First-principles data

ordered ZnSe₀.₅Te₀.₅ in R3m, rhombohedral, +1.5% biaxial strain in the (0001) plane, other dimensions held
functional: Stillinger-Weber (force field)
lowest zone-center optical phonon frequency (negative if imaginary): 75.75 1/cm

SiO₂ (silicon(IV) oxide) in R32, rhombohedral
functional: rigid-ion Morse (force field)
lowest zone-center optical phonon frequency (negative if imaginary): 80.95 1/cm